First-principles data

Mo5W4Zr (101) (space group P4/mmm, No. 123) (d_slab = 9.3 Å) was studied in GGA-PBEsol, where its work function equals 4.08 eV.

Within r²SCAN, the (110) surface of ScAgZn2 (space group Fm-3m) (9.0 Å film) is found to have a work function of 3.94 eV.

Within HSE, Al3Ru (100) (space group P4_2/mnm, No. 136) (d_slab = 9.7 Å) is found to have a work function of 4.08 eV.

Within r²SCAN+D3(BJ), Hf2N6YZr3 (100) (space group C2/m, No. 12) (d_slab = 20.6 Å) is found to have a work function of 2.18 eV.

Within r²SCAN, a (100)-oriented film of Ba2Bi2In3 (slab thickness of about 12 Å, surface indexed in the ordered cell) is found to have a work function of 3.27 eV.

Within BEEF-vdW, the (001) surface of CaGa2Al (space group Pnma) (5.6 Å film) is found to have a work function of 3.91 eV.

Within HSE, the (11-20) surface of InSn (space group P-6m2) (14.6 Å film) (remark: doubtful: the cells may differ in a second way, such as a distortion that only some of them made, so their differences needn't come from the stated change) is found to have a work function of 4.08 eV.

Within r²SCAN, CuGaZr (010) (space group Pnma, No. 62) (d_slab = 6.2 Å) is found to have a work function of 4.39 eV.